DFT results

Q: What does r2SCAN give for F(As) in ZB gallium monoarsenide (relaxed off-site F configuration, +2 charge state)?
A: The length of each of the 2 shortest F–Ga contacts, counting neighbors of F and of its unrelaxed position is 2.06 Å, the k_stretch(F–Ga) for the 2 nearest Ga neighbouring F or its starting site is 1.7 eV/Å², the distance r(F–Ga) to the 3rd–4th nearest Ga (counting atoms neighbouring F or its initial position) is 3.47 Å and the stretching constant k(F–Ga) for the 3rd–4th nearest Ga among atoms neighboring F or its starting site is -0.4 eV/Å².

Q: What does ωB97X-D3(BJ) give for gaseous Fe(allyl)⁻ (quintet, anion of: (allyl)iron)?
A: The Hirshfeld charge on Fe is -0.38 e, the allyl Hirshfeld charge is -0.62 e, the spin population (Hirshfeld) of the iron atom is 3.89 and the Hirshfeld spin population on the allyl ligand is 0.11.

Q: What does r2SCAN+rVV10 give for B1-phase GaN with Ca occupying 8.33% and Ta occupying 4.17% of cation sites (σ = 0, single SQS configuration, Ga42Ca4Ta2N48) (remark: this method missed its lab check)?
A: The E − Ewz is 680.1 meV per formula unit.

Task: estimate the PBEsol result for rock salt Al0.75Sc0.25N with Mg on 4.17% of the cation sites and O on 4.17% of the anion sites (stress-free, one quasi-random Al34Sc12Mg2N46O2 cell) (remark: not checked against measurements).
Answer: a 4.181 Å

Q: What does HSE06 ΔSCF on r2SCAN+rVV10 geometries give for a Xe atom (no bond to the surface) of reacted XeF2 (split into Xe (with no bond to the surface) and 2 × F (on Si)) on hydrogen-passivated Si(110) surface with one H per outermost Si atom (adsorbed at an areal density of 0.80/nm²) (remark: not checked against measurements; other products may be lower)?
A: The Xe 3d5/2 binding energy shift relative to Xe bonded to 2 F in gas-phase XeF2 is -4.79 eV.

Task: estimate the PBEsol result for polar orthorhombic (Pca21) ZrO2 with 6.25% Si on the cation sites, the dopants filling adjacent cation planes in turn, normal to the b axis (Zr30Si2O64 cell at zero stress, coherent polarization reversal along the Pbcm pathway, O ions moving across the cation planes) (remark: the same calculation in r2SCAN+rVV10 missed its lab check; real films switch at far lower fields).
Answer: intrinsic coercive field from the maximum slope of the switching path, forward 21.4 MV/cm and Ec (intrinsic, max. path slope, backward) 21.5 MV/cm

Task: estimate the PBE0-D3(BJ)//ωB97X-D3(BJ) result for the gas-phase dissociation TiBr → Ti + Br (remark: not checked against measurements; includes a large, rough spin-orbit shift; a ground state's spin is unsure).
Answer: bond dissociation energy at 0 K 4.08 eV

Q: What does r2SCAN-D4/SMD//B3LYP-D4 with no outer waters give for the aqueous conversion of [NbO(O2)(OH)2(H2O)2]⁻ (distorted pentagonal bipyramidal, singlet, ligand bound by 2 O) to [NbO(O2)(OH)2(H2O)]⁻ (octahedral, singlet, ligand bound by 2 O) (balanced by liquid water; ligand, in any protonation state: peroxide) (remark: not checked against measurements)?
A: The standard Gibbs free energy change at 25 °C is -3.9 kJ mol⁻¹.

Q: What does B2GP-PLYP-D3(BJ)//ωB97X-D3(BJ) give for the gas-phase dissociative ionization e⁻ + TiCp(OH)2 → Ti(OH)2 + Cp⁺ + 2 e⁻ (remark: not checked against measurements)?
A: The 0 K thermochemical threshold energy is 12.25 eV.

Q: What does HSE06 on r2SCAN+rVV10 geometries give for wurtzite ZnO with Mg on 75% of the cation sites (stress-free, one quasi-random Mg36Zn12O48 cell, lowest unconstrained path found for polarization reversal in 48 formula units) (remark: not checked against measurements; the path passes a structure below both polar states; its saddle is one of uniform reversal)?
A: The ferroelectric switching energy barrier is 19.9 meV per formula unit.

Task: estimate the r2SCAN result for an O atom (bonded to 3 In; 3.01 Å from the defect) at an O vacancy holding one H (charge -1; as H on metal; the missing O was bonded to 3 In and 1 Ga; nearest metals In at 1.7 Å, Ga at 2.2 Å, In at 2.2 Å, Ga at 2.5 Å and Ga at 3.5 Å) in amorphous In-Ga mixed oxide with a molar In-to-Ga ratio of 2:1 (remark: such values missed their lab check; a learned potential made the glass; metals trap two of the electrons, and in HSE06 such forms are almost never as stable as charge +1).
Answer: NQCC C_Q for ¹⁷O 3.55 MHz and electric-field-gradient (EFG) asymmetry η 0.32

Task: estimate the r2SCAN ΔSCF on r2SCAN+rVV10 geometries result for a surface Zr atom (bonded to 5 O and 2 F; 1.4 Å below the surface's top heavy atom; one of 4 alike) of F-terminated monoclinic ZrO2(001) (7.5 bridging F/nm²) (remark: its lab check passed, but had no case like this; its calibration, in a metal, may not carry over; less sure for a transition metal in a compound).
Answer: vacuum-referenced Zr 3d5/2 core-level binding energy calibrated against one experimental peak 188.08 eV

Q: What does harmonic transition-state theory on optB88-vdW//rev-vdW-DF2 give for MoNBr2* decomposition to MoNBr* + Br* over Mo/N-terminated β-Mo2N(001) (remark: the same calculation in rev-vdW-DF2 missed its lab check on barriers; the saddle has no imaginary mode on a rigid slab; an earlier saddle may be higher)?
A: The log10 k_fwd (s⁻¹) at 200 °C is 10.9, the log10 k_fwd (s⁻¹) at 300 °C is 11.3, the log10 k_fwd (s⁻¹) at 400 °C is 11.5 and the log10 kb (s⁻¹ per site, unit coverages) at 300 °C is 6.9.

Q: What does rev-vdW-DF2 give for the reaction SiH4* → SiH3* + H* on Rh(111) precovered with 7.0 Cl per nm² (1.01 nm² cell)?
A: The length of the breaking Si-H bond in the transition state is 2.17 Å, the TS imaginary mode frequency with a frozen slab (absolute value) is 256 cm-1, the net QTAIM charge on the adsorbate in the transition state is 0.85 e and the E_ZPE(TS) − E_ZPE(IS) is -0.02 eV.

Task: estimate the LAK on r2SCAN geometries result for crystalline Si3Ge (P-4m2) with 3.8×10²⁰ cm⁻³ of Sb impurities at 3.12% Ge-site occupancy (atomically ordered alloy, neutral dopants on a regular lattice, r2SCAN cell of the dopant-free crystal, SOC off) (remark: not checked against measurements; the sampled k-points may miss some valleys).
Answer: penetration of the Fermi level into the conduction band of the impurity-free host with as many electrons in a uniform positive background 0.266 eV

Q: What does PBEsol + Kubo-Greenwood give for random substitution of nickel by platinum in nickel monosilicide (NiSi) (Pnma) (concentration 12% on the nickel sublattice, 6.2 per 100 sites overall, frozen ions, orientationally averaged) (remark: not checked against measurements; the extrapolation to zero broadening is over 20% unsure)?
A: The residual (zero-temperature) resistivity is 12.4 μΩ-cm and the ratio of residual resistivity ρ0 to defect content is 2.0 μΩ cm per % of sites.